## PbMgPF [P4/nmm]
r2SCAN+rVV10 results
elastic tensor component C44: 0.08 GPa

## indium monoselenide (InSe) [P6_3mc]
rVV10 results
elastic tensor component C44: 8.54 GPa
polycrystalline Poisson's ratio ν (Hill average): 0.295

## HfMnGa [I4mm]
MACE-MPA-0 (machine-learned potential) results
remark: doubtful: it relaxed to a cell whose proportions differ from the given one's by over 8%
elastic tensor component C44: 61.25 GPa
polycrystalline Poisson's ratio ν (Hill average): 0.266
longitudinal sound velocity vl (polycrystalline): 3.640 km/s
speed of sound (shear waves, polycrystal): 2.054 km/s
ΘD (elastic): 268.4 K

## Ga2Al4As5P [P3m1]
GFN1-xTB (tight binding) results
elastic tensor component C44: 24.34 GPa
polycrystalline Poisson's ratio ν (Hill average): 0.297
theoretical Vickers hardness (Hv, empirical model): 4.588 GPa
longitudinal sound velocity vl (polycrystalline): 5.087 km/s
speed of sound (shear waves, polycrystal): 2.735 km/s
ΘD (elastic): 323.2 K

## Nb4SnC3 [P6_3/mmc]
PET-OMAD-S (machine-learned potential) results
elastic tensor component C44: 111.3 GPa
polycrystalline Poisson's ratio ν (Hill average): 0.279
longitudinal sound velocity vl (polycrystalline): 6.359 km/s
speed of sound (shear waves, polycrystal): 3.521 km/s
ΘD (elastic): 493.4 K

## Ga3Al2PSb4 [R3m]
MACE-MPA-0 (machine-learned potential) results
elastic tensor component C44: 24.01 GPa
polycrystalline Poisson's ratio ν (Hill average): 0.289
theoretical Vickers hardness (Hv, empirical model): 4.028 GPa
longitudinal sound velocity vl (polycrystalline): 4.415 km/s
speed of sound (shear waves, polycrystal): 2.404 km/s
ΘD (elastic): 262.6 K

## Nb5Mn4Rh [P4/mmm]
PET-OMat-S (machine-learned potential) results
elastic tensor component C44: 53.59 GPa
polycrystalline Poisson's ratio ν (Hill average): 0.356
longitudinal sound velocity vl (polycrystalline): 5.758 km/s
speed of sound (shear waves, polycrystal): 2.720 km/s
ΘD (elastic): 370.9 K

## RuCuAl2 [P4/mmm]
PET-OMat-S (machine-learned potential) results
elastic tensor component C44: 99.36 GPa
polycrystalline Poisson's ratio ν (Hill average): 0.263
longitudinal sound velocity vl (polycrystalline): 6.309 km/s
speed of sound (shear waves, polycrystal): 3.576 km/s
ΘD (elastic): 498.2 K